Simulation summary

Formula; Symmetry; System; observed; Method; Remark; Calculated electronic band gap [eV]
potassium gadolinium palladium oxide KGdPdO3; #12; (100)-oriented surface, 6.3 Å slab; -; PBEsol; -; 0.5
zinc-blende barium monosulfide; -; -; BaS (NaCl type, Fm-3m): band gap = 3.81 eV (single crystal, 2 K, indirect, X conduction band to Gamma valence band); HSE06; -; 3.7
zirconium tantalum nickel silicide ZrTaNi4Si4; #65; -; -; HSE06; -; 0.0
SrZrPI; R3m; (11-20) surface, 4.0 Å film; -; r²SCAN; doubtful: the gap is so narrow that the bands may be crossed or inverted; 0.1
KRbSb2S4; #5; -; -; HSE06; -; 2.5
intermetallic BaCa3Pd; -; (10-10)-oriented slab, about 14 Å thick, orientation given in the ordered crystal's axes, with strontium in place of the outermost barium; -; HISS; -; 0.0
titanium tungsten oxide TiWO5; #8; (010)-oriented surface, 9.4 Å slab; -; HISS; -; 3.3
intermetallic Y3Pt2Ni; -; (110)-oriented slab, ~12 Å slab cut parallel to {110} of the cubic parent structure, with Co occupying the outermost Pt sites; -; HSE06; -; 0.0
corundum-type gallia; -; (0001)-oriented surface, 4.5 Å slab; bulk Ga2O3 (α, corundum, R-3c): band gap = 5.1 eV; PBEsol; -; 2.4
Al4GaP4As; #44; -; -; HSE06; -; 2.0
intermetallic Mg2ScZn; #99; (110)-oriented surface, 17.8 Å slab; -; HSE06; -; 0.0
CdHg4Se2Te3; I-4m2; (100) surface, 4.5 Å film; -; r²SCAN; -; 1.3
AgAuS2; C2/m; (010) surface, 7.2 Å film; -; HSE06; -; 0.0
magnesium cadmium mercury selenide Mg2CdHgSe4; #156; (11-20)-oriented surface, 4.3 Å slab; -; HSEsol; -; 3.1
Sc3CuAl2; P4/mmm; (101) surface, 15.3 Å film; -; HISS; -; 0.0
intermetallic V2CrCo; #123; -; -; PBEsol; -; 0.0
Y3PtIn3Sn2; P-62m; (10-10) surface, 13.0 Å film; -; HSE06; -; 0.0
Fe3B; Pnma; -; -; HSE06; -; 0.0
FeSbTe; #14; -; -; PBEsol; -; 0.4
intermetallic TiTaCu; #129; (100)-oriented surface, 6.4 Å slab; -; HSE06; -; 0.0
Ta5W3; Im-3m; -; -; vdW-DF3-opt2; -; 0.0
intermetallic V4Cr3; #8; (010)-oriented surface, 5.8 Å slab; -; HSE06; -; 0.0
potassium cadmium tin sulfide K2CdSnS4; #5; (100)-oriented surface, 10.6 Å slab; bulk K2CdSnS4 (monoclinic): band gap = 2.2 eV; HSE06; -; 2.9
Mg2LaPd2; I4/mmm; (100) surface, 8.2 Å film; -; optB88-vdW; -; 0.0